DFT results

| crystal | system | method | remark | result |
|---|---|---|---|---|
| amorphous InGaZnO4 quenched at 270 K/ps | In atom (with a share of the trapped electrons; neighbours O at 2.10, 2.20, 2.36 and 2.37 Å; nearest metal Ga at 2.64 Å; 2.53 Å from the defect) at interstitial H (charge -1; as a hydroxyl; nearest metals Zn at 2.4 Å, Zn at 2.4 Å, In at 2.5 Å, Ga at 2.6 Å and In at 2.6 Å) | HSE06 on r2SCAN geometries | such values missed their lab check, which had only other elements; a learned potential made the glass; metals trap two of the electrons, and in HSE06 such forms are almost never as stable as charge +1 | indium-115 quadrupolar coupling C_Q -408 MHz; asymmetry parameter η of the electric field gradient tensor 0.35 |
| amorphous multicomponent oxide with In, Ga and Zn cations in a mole ratio of 2:2:1 | In atom (bonded to 6 O at 2.10 to 2.33 Å), undefected host, quenched structure no. 3 | r2SCAN with semicore states | such values missed their lab check, which had only other elements; a learned potential made the glass | indium-115 quadrupolar coupling C_Q -160 MHz |
| amorphous multicomponent oxide with In, Ga and Zn cations in a mole ratio of 3:1:2 | In atom (bonded to 6 O; 2.29 Å from the defect) at an O vacancy (charge +2; the missing O was bonded to 2 In and 1 Zn; nearest metals Zn at 2.0 Å, In at 2.3 Å, In at 2.6 Å, Ga at 3.2 Å and Zn at 3.3 Å) | LAK on r2SCAN geometries | such values missed their lab check, which had only other elements; a learned potential made the glass; the sign means little, as η is near 1 | indium-115 quadrupolar coupling C_Q 167 MHz |
| In2O3 with an amorphous structure | In atom (bonded to 6 O at 2.13 to 2.29 Å), undefected host, quenched structure no. 1 | HSE06 on r2SCAN geometries | such values missed their lab check, which had only other elements; a learned potential made the glass | indium-115 quadrupolar coupling C_Q 162 MHz |
| amorphous multicomponent oxide with In, Ga and Zn cations in a mole ratio of 4:2:3 | In atom (bonded to 5 O; to 6 O without the defect; 2.55 Å from the defect) at an O vacancy holding one H (charge +1; as H on metal; the missing O was bonded to 1 In, 1 Ga and 1 Zn; nearest metals Ga at 1.9 Å, Zn at 2.3 Å, In at 2.6 Å, Zn at 3.0 Å and In at 3.5 Å) | LAK on r2SCAN geometries | such values missed their lab check, which had only other elements; a learned potential made the glass; the sign means little, as η is near 1 | indium-115 quadrupolar coupling C_Q -170 MHz |
| a-InGaO (In:Ga = 3:1) | In atom (bonded to 6 O at 2.11 to 2.32 Å), undefected host, quenched structure no. 4 | HSE06 on r2SCAN geometries | such values missed their lab check, which had only other elements; a learned potential made the glass | indium-115 quadrupolar coupling C_Q 120 MHz |
| amorphous In-Ga-Zn oxide (In:Ga:Zn = 3:1:1) | In atom (bonded to 5 O; 3.61 Å from the defect) at interstitial H (charge +1; as a hydroxyl; nearest metals Ga at 2.5 Å, Zn at 2.6 Å, In at 2.7 Å, In at 2.9 Å and In at 3.1 Å) | HSE06 on r2SCAN geometries | such values missed their lab check, which had only other elements; a learned potential made the glass | indium-115 quadrupolar coupling C_Q 194 MHz |
| a-InGaO (In:Ga = 1:1) | In atom (bonded to 5 O at 2.05 to 2.25 Å), undefected host, quenched structure no. 1 | r2SCAN with semicore states | such values missed their lab check, which had only other elements; a learned potential made the glass | indium-115 quadrupolar coupling C_Q 360 MHz |
| amorphous In-Ga-Zn oxide (In:Ga:Zn = 4:1:1) | In atom (bonded to 5 O; 3.53 Å from the defect) at an O vacancy holding one H (charge +1; as H on metal; the missing O was bonded to 2 In and 1 Ga; nearest metals In at 2.0 Å, In at 2.2 Å, Ga at 2.9 Å, In at 3.3 Å and In at 3.9 Å) | HSE06 on r2SCAN geometries | such values missed their lab check, which had only other elements; a learned potential made the glass; includes a lasting rearrangement of the glass | indium-115 quadrupolar coupling C_Q 268 MHz |
| a-InZnO (In:Zn = 1:2) | In atom (bonded to 6 O; 3.99 Å from the defect) at an O vacancy (charge 0; the missing O was bonded to 3 In and 1 Zn; nearest metals In at 1.2 Å, Zn at 2.1 Å, In at 2.3 Å, In at 3.1 Å and In at 3.2 Å) | HSE06 on r2SCAN geometries | such values missed their lab check, which had only other elements; a learned potential made the glass; the structure isn't a minimum in HSE06 | indium-115 quadrupolar coupling C_Q -197 MHz |
| a-InGaO (In:Ga = 2:1) | In atom (neighbours O at 2.07, 2.10, 2.18, 2.24 and 2.26 Å; nearest metal Ga at 3.08 Å; 3.68 Å from the defect) at interstitial H (charge +1; as a hydroxyl; nearest metals Ga at 2.3 Å, Ga at 2.5 Å, In at 2.7 Å, In at 3.1 Å and In at 3.3 Å) | LAK on r2SCAN geometries | such values missed their lab check, which had only other elements; a learned potential made the glass; includes a lasting rearrangement of the glass | indium-115 quadrupolar coupling C_Q 166 MHz; asymmetry parameter η of the electric field gradient tensor 0.36 |
| amorphous multicomponent oxide with In, Ga and Zn cations in a mole ratio of 2:1:1 | In atom (bonded to 5 O at 2.01 to 2.27 Å), undefected host, quenched structure no. 5 | r2SCAN with semicore states | such values missed their lab check, which had only other elements; a learned potential made the glass | indium-115 quadrupolar coupling C_Q -325 MHz |
| amorphous In-Ga-Zn oxide (In:Ga:Zn = 2:1:2) | In atom (bonded to 6 O; 3.47 Å from the defect) at an O vacancy (charge +2; the missing O was bonded to 1 In and 2 Ga; nearest metals Ga at 2.6 Å, In at 2.7 Å, Ga at 2.8 Å, Zn at 3.3 Å and Ga at 3.3 Å) | r2SCAN | such values missed their lab check, which had only other elements; a learned potential made the glass | indium-115 quadrupolar coupling C_Q -147 MHz; asymmetry parameter η of the electric field gradient tensor 0.69 |
| amorphous multicomponent oxide with In, Ga and Zn cations in a mole ratio of 10:1:1 | In atom (bonded to 6 O; 3.77 Å from the defect) at interstitial H (charge -1; as a hydroxyl; nearest metals In at 2.6 Å, In at 2.7 Å, In at 2.7 Å, In at 2.8 Å and In at 2.9 Å) | HSE06 on r2SCAN geometries | such values missed their lab check, which had only other elements; a learned potential made the glass; it may ionize in a larger cell; metals trap two of the electrons, and in HSE06 such forms are almost never as stable as charge +1 | indium-115 quadrupolar coupling C_Q 184 MHz |
| amorphous multicomponent oxide with In, Ga and Zn cations in a mole ratio of 1:3:2 | In atom (bonded to 5 O; 3.30 Å from the defect) at interstitial H (charge -1; as a hydroxyl; nearest metals Zn at 2.6 Å, Ga at 2.6 Å, Ga at 2.7 Å, In at 3.3 Å and In at 3.3 Å) | r2SCAN | such values missed their lab check, which had only other elements; a learned potential made the glass; metals trap two of the electrons, and in HSE06 such forms are almost never as stable as charge +1 | indium-115 quadrupolar coupling C_Q -201 MHz; asymmetry parameter η of the electric field gradient tensor 0.79 |
| amorphous In-Ga-Zn oxide (In:Ga:Zn = 5:1:6) | In atom (bonded to 5 O at 2.09 to 2.22 Å), defect-free, quenched sample 2 | r2SCAN | such values missed their lab check, which had only other elements; a learned potential made the glass; the sign means little, as η is near 1 | indium-115 quadrupolar coupling C_Q -147 MHz; asymmetry parameter η of the electric field gradient tensor 0.99 |
| amorphous In-Ga-Zn oxide (In:Ga:Zn = 5:1:3) | In atom (bonded to 6 O; 3.01 Å from the defect) at an O vacancy holding one H (charge +1; as H on metal; the missing O was bonded to 3 In and 1 Zn; nearest metals Zn at 1.6 Å, In at 2.1 Å, In at 2.6 Å, Zn at 3.0 Å and In at 3.0 Å) | LAK on r2SCAN geometries | such values missed their lab check, which had only other elements; a learned potential made the glass | indium-115 quadrupolar coupling C_Q 187 MHz |